First-principles data

rVV10 predicts that Ba2SeS2 in C2/m (remark: doubtful: it includes the strain energy of another functional's geometry) has an excess enthalpy over a mechanical mixture of P-1 Ba2Se3 and P-1 Ba2S3 of -38.65 meV per atom.